First-principles data

When kesterite-type Cu2ZnSiSe4 is calculated with r2SCAN (remark: without LO-TO splitting), the highest phonon wavenumber at q = 0 (without LO–TO splitting) is 389 cm⁻¹.
When Fe2(SO4)3 (R-3) is calculated with r²SCAN+U (remark: without LO-TO splitting), the highest phonon wavenumber at q = 0 (without LO–TO splitting) is 1254 cm⁻¹.
When electrons in SrAg2O4 (I41/a) is calculated with r²SCAN + SOC (remark: The undoped crystal's own electrons and holes change the coefficient by 10 μV/K or more up to 10¹⁸ per cm³ at 900 K, and the second set's often at heavier doping and lower temperature too. Those values hang on the gap, and on giving electrons and holes the same relaxation time. r2SCAN usually makes a gap too narrow. HSE06 gives these bands a gap of 2.47 eV), the peak relaxation-time-normalized power factor at 300 K is 8.4 ×10¹⁰ W/(m K² s), the peak relaxation-time-normalized power factor at 600 K is 16 ×10¹⁰ W/(m K² s) and the peak relaxation-time-normalized power factor at 900 K is 19 ×10¹⁰ W/(m K² s).
We ran r2SCAN on PbTiO3 (P2/c) and found that its vibrational free energy at 50 K is 58 meV per atom, its vibrational free energy at 100 K is 55 meV per atom, its vibrational free energy at 200 K is 40 meV per atom, its vibrational free energy at 298 K is 16 meV per atom, its vibrational free energy at 600 K is -92 meV per atom and its vibrational free energy at 1000 K is -292 meV per atom.
We ran r²SCAN+U+rVV10 on Tl2MnF5·H2O (Cmcm) and found that its O a-axis RMS displacement at 298 K is 0.193 Å, its √⟨u_b²⟩ of O at 298 K is 0.148 Å, its rms displacement of O along c at 298 K is 0.145 Å, its H a-axis RMS displacement at 298 K is 0.212 Å, its √⟨u_b²⟩ of H at 298 K is 0.193 Å and its rms displacement of H along c at 298 K is 0.173 Å.
When ZnScGaO4 (Imma) (600 K) is calculated with r2SCAN, the lattice thermal conductivity is 6.2 W/m-K, the kL (no isotope scattering) is 6.3 W/m-K, the phonon thermal conductivity for a grain size of 100 nm is 4.2 W/m-K, the lattice contribution to the thermal diffusivity is 1.8 mm²/s, the constant-volume heat capacity is 3.47 MJ/(m³ K) and the heat-capacity-weighted anharmonic linewidth-to-frequency ratio in percent is 5.1.
When CuSeO4 (P21/m) is calculated with r2SCAN, the avg. on-site spring constant k of Cu is 185 N/m, the avg. on-site spring constant k of Se is 869 N/m and the avg. on-site spring constant k of O is 257 N/m.
We ran r2SCAN on Y2ScAlO6 (P21/c) and found that its clamped-ion dielectric permittivity ε(∞) is 4.12, its ionic dielectric constant is 15.3, its index of refraction (n) is 2.03, its refractive index anisotropy (Δn) is 0.042, its sub-bandgap reflectance is 0.116 and its electronic polarisability is 13.6 Å³ per formula unit.
When La6MgSn2S14 (P3) is calculated with HSE06, the clamped-ion dielectric permittivity ε(∞) is 6.11, the index of refraction (n) is 2.47, the refractive index anisotropy (Δn) is 0.018, the sub-bandgap reflectance is 0.180 and the electronic polarisability is 84.8 Å³ per formula unit.
We ran r2SCAN on CsCr5Se8 (C2/m) (300 K) and found that its κL,a is 2.5 W/m-K, its κph ∥ b is 5.7 W/m-K and its lattice thermal conductivity along the c axis is 2.0 W/m-K.
We ran HSE06 on KTl2MoF6 (Fm-3m) and found that its clamped-ion dielectric permittivity ε(∞) is 2.65, its index of refraction (n) is 1.63, its refractive index anisotropy (Δn) is 0.000, its sub-bandgap reflectance is 0.057 and its electronic polarisability is 15.7 Å³ per formula unit.
We ran r2SCAN on YBi(PO4)2 (I-4m2) and found that its cv at 298 K is 0.415 J/g·K.